Calculated properties

[ωB97X-D3(BJ)] gaseous YI2, name: yttrium diiodide: harmonic wavenumber (mode 1 of 3 in ascending order) = 28 cm-1, harmonic wavenumber (mode 2 of 3 in ascending order) = 188 cm-1, harmonic wavenumber (mode 3 of 3 in ascending order) = 275 cm-1
[r2SCAN with spin–orbit coupling] MgRh6P4 (No. 187), r²SCAN geometry: ballistic conductance per area (across the (0001) plane) = 0.290 ×10¹⁵ S/m², ballistic conductance per area (across the (10-10) plane) = 0.300 ×10¹⁵ S/m², ballistic conductance per area (across the (11-20) plane) = 0.303 ×10¹⁵ S/m², ballistic conductance per area (across the (10-11) plane) = 0.304 ×10¹⁵ S/m²
[HSE06 ΔSCF on r2SCAN+rVV10 geometries] dried amorphous SiO2 surface with strained, exposed Si and a free OH density of 1.4 nm⁻², surface Si atom (bonded to 3 O, and to N of the adsorbate; 0.9 Å below the adsorbate-free surface's top heavy atom) beside reacted Zr(NEtMe)4 (split into C9H24N3Zr (on O and Si) and C3H8N (on Si)), adsorption density 0.69 nm⁻² (remark: its lab check passed, but had no case like this; one small patch, and a learned potential made the glass; the surface is metastable, as it has a lower form; other products may be lower): core-level Si 2p3/2 binding energy (from the vacuum level of the adsorbate-free surface, calibrated to one measured line) = 107.13 eV, core-level Si 2p3/2 binding-energy shift (relative to the substrate's own line) = -1.72 eV
[B3LYP-D4/C-PCM] third transition state in the aqueous cleavage of the Si-N bond of Si(NH2)F2-NHSiH3 (a cluster model of silicon nitride) by F⁻, 3 further explicit waters, etchant at 1 mol/L, associative path; at this point: 2 H transfers: Si-N distance (bond to the leaving group) = 1.731 Å, magnitude of the imaginary frequency = 694 cm-1
[PBE0-D3(BJ)//ωB97X-D3(BJ)] the gas-phase dissociative electron attachment e⁻ + CoCp(C2H4)2 → CoCp(C2H4)⁻ + C2H4 (remark: not checked against measurements; the double hybrid and the other functionals disagree): thermochemical threshold energy at 0 K = 0.02 eV
[ωB97M-V/SMD//B3LYP-D4] the second transition state in the aqueous cleavage of the Si-N bond of SiF3-NHSiH3 (a cluster model of silicon nitride) by NH2O⁻, 3 further explicit waters, etchant at 1 mol/L, associative path; at this point: Si-O forms and Si-N breaks: Si-N Wiberg bond order (bond to the leaving group) = 0.72, intrinsic atomic orbital charge on the central Si = 1.94 e, intrinsic atomic orbital charge on the leaving N = -1.21 e, Si-O Wiberg bond order (forming bond) = 0.21
[LAK + Boltzmann transport with a constant mean free path] BaIr2P2 (No. 139), r²SCAN geometry (remark: the same calculation in r2SCAN missed its lab check; a component's sign depends on the scattering that is assumed): ordinary weak-field Hall coefficient at 295 K (negative if electron-like) (field along a) = -1.26 ×10⁻¹⁰ m³/C, ordinary weak-field Hall coefficient at 295 K (negative if electron-like) (field along c) = 0.226 ×10⁻¹⁰ m³/C, ordinary weak-field Hall coefficient at 295 K (negative if electron-like) (averaged over directions) = -0.767 ×10⁻¹⁰ m³/C
[ωB97M(2)//PBE0-D3(BJ)] gas-phase reaction CH3CHCH2 → CH2CHCH2 + H: reaction enthalpy at 298 K = 368.3 kJ/mol
[DFT-r2SCAN] beta-Si3N4, substitutional titanium on the silicon site paired with substitutional boron on the silicon site, charge -1, Cs symmetry, local vibrational mode: the 2nd highest of 3, in a phonon gap (remark: its lab check passed, but had no case like this): isotope shift of the harmonic wavenumber (¹⁰B in place of ¹¹B at the defect's B) = 8.4 cm-1
[LAK on r2SCAN geometries] heavily doped InAs (F-43m) with 3.12% substitution of In by Zn ([Zn] = 5.6×10²⁰ cm⁻³), without spin-orbit coupling, r2SCAN+rVV10 cell size and shape kept as before doping, periodically spaced neutral dopants (remark: not checked against measurements): shift of the valence band edge on doping (aligned at the host's cores) = 0.057 eV, spectral weight kept by the valence band edge = 99 %, share of the valence band edge on Zn = 1.4 %, shift of the conduction band edge on doping (aligned at the host's cores) = 0.050 eV, spectral weight kept by the conduction band edge = 100 %, share of the conduction band edge on Zn = 1.2 %
[optB88-vdW//rev-vdW-DF2] F–H bond scission of HF* to F* + H* over Ru(0001) (remark: not checked against measurements): reaction energy (each species adsorbed separately) = -0.78 eV
[LAK on r2SCAN geometries] InGaZnO4 quenched into the amorphous state at 3 K ps⁻¹, Zn atom (bonded to 4 O; 1.72 Å from the defect) at an O vacancy (charge 0; the missing O was bonded to 1 In, 1 Ga and 2 Zn; nearest metals Zn at 1.4 Å, Zn at 1.7 Å, In at 2.3 Å, Ga at 2.7 Å and Ga at 3.1 Å) (remark: such values missed their lab check; a learned potential made the glass; includes a lasting rearrangement of the glass): quadrupole coupling C_Q of ⁶⁷Zn = 15.7 MHz
[scalar-relativistic PBE0] pair of neutral Pd and Hf atoms in vacuum, lowest-lying state found, central collision (b = 0), energy in the centre-of-mass frame (remark: not checked against measurements): distance of closest approach (at 300 eV) = 0.943 Å, distance of closest approach (at 1000 eV) = 0.717 Å, distance of closest approach (at 3000 eV) = 0.529 Å
[HSE06-D3(BJ) on r2SCAN+rVV10 geometries] one H2 molecule on free-standing monolayer h-BN with a divacancy (remark: r2SCAN+rVV10 missed its lab check on the few such cases measured; the molecule can also react with the sheet): adsorption energy (in its physisorption well, negative if bound) = -0.064 eV
[HISS] an O vacancy in amorphous In-Ga oxide (In:Ga = 1:5), 180-atom sample no. 6, Fermi level at the conduction band minimum, against ½O2 (remark: a learned potential made the glass; not checked against measurements): formation energy at the most stable site (charge 0) = 2.62 eV
[transition-state theory on PBE0-D3(BJ)] the gas-phase reaction Ga(Me-amd)3 + H2O → Ga(OH)(Me-amd)2 + HMe-amd, Me-amd: N,N'-dimethylacetamidinato (remark: not checked against measurements; the saddle lies below the separated products; the reactants first form a complex; the barrier from the reactants' complex may be much higher): log10 of the rate per molecule in s⁻¹ under 100 Pa of the co-reactant (200 °C) = 5.6, log10 of the rate per molecule in s⁻¹ under 100 Pa of the co-reactant (300 °C) = 4.7, log10 of the rate per molecule in s⁻¹ under 100 Pa of the co-reactant (400 °C) = 4.0
[DFT-r2SCAN] GaP (F-43m), antiphase boundary on (110), after sliding sideways from the ideal structure, under 3% tensile strain along the plane's normal, counting the work against that constant stress: expansion normal to the fault = 0.019 Å
[DFT-r2SCAN] O interstitial in amorphous In-Zn-O (In:Zn = 1:1), at a site where it rests at charge 0 as a peroxide ion, with O bonded to Zn at 1.99 Å, Zn at 2.16 Å, In at 2.21 Å, and O bonded to Zn at 2.12 Å, Zn at 2.19 Å, In at 2.30 Å (remark: a learned potential made the glass; not checked against measurements, and a related check on crystals missed; a single hole may be bound too weakly; one site in one model): transition level below conduction band (0/-1) = 0.28 eV, transition level below conduction band (-1/-2) = 0.45 eV, transition level above valence band (0/-1) = 0.71 eV, transition level above valence band (-1/-2) = 0.54 eV
[RPBE on r2SCAN geometries] Ta2N (No. 162), substitutional cobalt on the tantalum site (remark: not checked against measurements): solution energy (against bulk Co and bulk Ta) = 2.20 eV
[harmonic transition-state theory on r2SCAN+rVV10//rev-vdW-DF2] surface reaction CHNH_ads → CNH_ads + H_ads on NiAl(110), Al/Ni termination (remark: the same calculation in rev-vdW-DF2 missed its lab check on barriers): log10 of the forward rate constant in s⁻¹ (200 °C) = 3.8, log10 of the forward rate constant in s⁻¹ (300 °C) = 5.5, log10 of the forward rate constant in s⁻¹ (400 °C) = 6.7, log10 of the backward rate constant in s⁻¹ (300 °C, per site at unit coverages) = 5.6
[PBEsol on HSE06 geometries] m-HfO2, vacancy on the oxygen sublattice paired with substitutional aluminum on the hafnium site, charge 0, spin 1/2, on the O site with 3 Hf at a mean 2.08 Å, about C1 symmetry, nucleus: Hf with 6 O at 2.03 to 2.25 Å, 3.41 Å from the atom with the most spin: net spin on the atom (in its Voronoi cell) = 0.226 electrons
[DFT-HSE06] wurtzite AlN, substitutional magnesium on the aluminum site, charge 0, spin 1/2, about C3v symmetry, nucleus: N with 3 Al at 1.91 Å and 1 Mg at 2.25 Å, with the most spin: principal ¹⁴N hyperfine value (smallest in size) = -14.4 MHz, principal ¹⁴N hyperfine value (middle in size) = -14.4 MHz, principal ¹⁴N hyperfine value (largest in size) = 79.4 MHz, core-polarization part of the isotropic ¹⁴N hyperfine coupling = -31.1 MHz
[HSE06 on r2SCAN geometries] extra Sr atom in OSG (SiCOH) with a methyl group on every Si, defect charge +2, E_F at mid-gap, mean over cells (lowest-energy site in each) (remark: not checked against measurements; the glass is a bond-switching model): solution energy (against a free Sr atom) = -2.64 eV
[PBE0-D3(BJ)] gas-phase reaction SiBr(NMe2)3 → Si(NMe2)3 + Br: bond dissociation enthalpy at 298 K = 415.0 kJ/mol, reaction entropy at 298 K and 1 bar = 138 J/(mol K)
[rev-vdW-DF2 on r2SCAN+rVV10 geometries] single Hf atom on freestanding 1H-WS2 monolayer with one S vacancy in the top S layer (remark: the same calculation in r2SCAN+rVV10 missed its lab check): binding energy (at its deepest site, against the free atom, positive if bound) = 6.14 eV, energy relative to the free atom (at the transition state for passing through) = 0.27 eV, energy relative to an adatom on the pristine sheet (at its deepest site) = -4.12 eV, energy relative to an adatom on the pristine sheet (at the transition state for passing through) = 2.29 eV
[DFT-PBEsol] C_i in a stack of amorphous SiO2 between Mo(110) electrodes at 1.8 excess O per square nanometre, in the terminating plane of the electrode at interface 1, density 8.9×10¹³ cm⁻² (remark: one site in one model; includes a wider rearrangement of the stack; not checked against measurements): formation energy at the electrode's Fermi level (against graphite) = -0.49 eV
[optB88-vdW//rev-vdW-DF2] reaction Ti(N(CH3)2)3(Cp)* → Ti(N(CH3)2)2(Cp)* + N(CH3)2* on Al-terminated Al3Ti(110) (remark: this method puts whole depositions too far uphill): reaction energy (each species adsorbed separately) = -1.45 eV
[RPBE ΔSCF on r2SCAN+rVV10 geometries] Mo(110) surface with a 1/2 ML (2×1) oxygen overlayer in threefold sites, surface Mo atom (bonded to 2 O, H and 10 Mo; 1.1 Å below the adsorbate-free surface's top heavy atom) beside reacted HBr (split into Br (on Mo) and H (on Mo)), adsorption density 0.89 nm⁻² (remark: other products may be lower): core-level Mo 3d5/2 binding energy (from the Fermi level, calibrated to one measured line) = 228.28 eV, core-level Mo 3d5/2 binding-energy shift (relative to the substrate's own line) = 0.39 eV
[DFT (LDA)] polar orthorhombic (Pca2_1) ZrO2, Si on 3.12% of cation sites, uncompensated O vacancies on 3.12% of O sites, all stresses relaxed to zero, one SQS model Zr31SiO62, homogeneous (not domain-wall) switching with polar and spacer layers swapped (remark: not checked against measurements): switching barrier = 46.5 meV per formula unit, energy of the reversed state relative to the start, with the dopants left in place = 38.1 meV per formula unit, spontaneous polarization (half the charge switched along c) = 52.4 μC/cm²
[transition-state theory on optB88-vdW//r2SCAN+rVV10] amorphous Al2O3 with 7.2 OH per nm², reaction OH* + HCOOH → O2CH* + H2O, 1.11 nm² cell, gas at 10 Pa (remark: r2SCAN+rVV10 missed its lab check on sticking probabilities; includes a surface proton's move; one patch of a glass that a learned potential made; other bonds change too; the slab has a lower form; with estimated vibrations): log10 of the net rate per site in s⁻¹, ignoring competing reactions (150 °C) = 3.3, log10 of the net rate per site in s⁻¹, ignoring competing reactions (250 °C) = 4.0, log10 of the net rate per site in s⁻¹, ignoring competing reactions (350 °C) = 3.8, log10 of the net rate per site in s⁻¹, ignoring competing reactions (450 °C) = 3.7
[r2SCAN with spin–orbit coupling + a Boltzmann size-effect model] fluorite-type PtAl2 (No. 225), orientation-averaged, single crystal, diffuse surface scattering (p = 0) (remark: not checked against measurements; its bulk resistivity comes from a calculation that missed its lab check): thin-film resistivity at 295 K (5 nm thick) = 15.8 μΩ cm, thin-film resistivity at 295 K (10 nm thick) = 11.8 μΩ cm, thin-film resistivity at 295 K (20 nm thick) = 9.67 μΩ cm, thin-film resistivity at 295 K (50 nm thick) = 8.38 μΩ cm
[collision-limit rate theory on PBE0-D3(BJ)//ωB97X-D3(BJ)] gas-phase formation of IrCl(CO)3 and Al(CH2CHCH2)Cl2 from Ir(CH2CHCH2)(CO)3 and AlCl3 via ligand exchange (remark: not checked against measurements; no saddle was found, and the real rate may be far lower; one step's saddle wasn't found in DFT): log10 of an upper bound on the rate constant in cm³ molecule⁻¹ s⁻¹ (100 °C, high-pressure limit) = -19.0, log10 of an upper bound on the rate constant in cm³ molecule⁻¹ s⁻¹ (200 °C, high-pressure limit) = -16.6, log10 of an upper bound on the rate constant in cm³ molecule⁻¹ s⁻¹ (300 °C, high-pressure limit) = -15.1, log10 of an upper bound on the rate constant in cm³ molecule⁻¹ s⁻¹ (400 °C, high-pressure limit) = -14.0